Calculated properties

1. CaTiO3 (R-3): revTPSS theoretical band gap 3.81 eV; vs experimental value: CaTiO3 (Pnma): band gap = 3.62 eV